{"formula": "(010) H-BLaO₃ surface", "case": "film 5.1 angstroms in thickness", "xc": "PBE", "electron affinity [eV]": 3.0}
{"formula": "(110) β-CSi surface", "case": "H-passivated thin film, t = 15.4 Å", "xc": "rSCAN", "electron affinity [eV]": 3.3}
{"formula": "BaCl₂", "case": "thin film exposing the (001) face, thickness: approx. 9 Å", "xc": "LDA", "electron affinity [eV]": 1.9}
{"formula": "HfO₂", "case": "thin film exposing the (100) face, thickness: approx. 7 Å", "xc": "revPBE", "electron affinity [eV]": 2.1}
{"formula": "(111) antifluorite Li₂Se surface", "case": "film 10.3 angstroms in thickness", "xc": "PBEsol", "electron affinity [eV]": 1.4}
{"formula": "(112̄0) hexagonal-diamond Ge surface", "sg": "P6₃/mmc", "case": "H-passivated thin film, t = 8.0 Å", "xc": "LDA", "electron affinity [eV]": 3.3}
{"formula": "(101) BiLaOSe₂ surface", "sg": "P4/nmm", "case": "film 7.9 angstroms in thickness", "xc": "PBEsol", "electron affinity [eV]": 4.2}
{"formula": "(111) cuprite Cu₂O surface", "case": "film 5.0 angstroms in thickness", "measured": "Cu2O (Pn-3m): electron affinity 3.1 eV (approximate value)", "xc": "PBE", "electron affinity [eV]": 4.5}
{"formula": "(010) GeO₄Ti surface", "sg": "Cmmm", "case": "film 6.4 angstroms in thickness", "xc": "LDA", "electron affinity [eV]": 6.6}
{"formula": "(100) ferroelectric orthorhombic O₂Zr surface", "case": "film 7.9 angstroms in thickness", "measured": "O2Zr (phase not stated): electron affinity 2.4 eV", "xc": "PBEsol", "electron affinity [eV]": 3.7}
{"formula": "(112̄0) ordered Si₀.₅Ge₀.₂₅Sn₀.₂₅ surface", "sg": "R3m", "case": "H-passivated thin film, t = 8.2 Å", "xc": "revPBE", "electron affinity [eV]": 3.4}
{"formula": "(112̄0) Al₂NP surface", "sg": "P3m1", "case": "film 7.0 angstroms in thickness", "xc": "HSE06", "electron affinity [eV]": 3.4}
{"formula": "Si2N2O", "case": "(110) film, about 14 Å thick", "xc": "HSE06@PBE", "electron affinity [eV]": 2.4}
{"formula": "In2AlPSb2", "sg": "P3m1", "case": "(11-20) surface, 6.5 Å film", "xc": "PBEsol", "electron affinity [eV]": 4.6}
{"formula": "N-melilite (N₄O₃Si₃Y₂)", "case": "(100) facet, film 11.5 angstroms in thickness", "xc": "HSE06@PBE", "electron affinity [eV]": 2.5}
{"formula": "(112̄0) AlB₂N₃ surface", "sg": "P3m1", "case": "film 8.2 angstroms in thickness", "xc": "revPBE+D3(BJ)", "electron affinity [eV]": 2.9}